We ran r2SCAN meta-GGA on Se on N's site in InAl7N8 in Cm (an ordered alloy, on the 2a site with 4 Al neighbours at a mean 1.94 Å) and found that its distance from the Se atom to its nearest neighbour, Al (charge +1) is 2.31 Å and its displacement of the Se atom from the lattice site (charge +1) is 0.10 Å.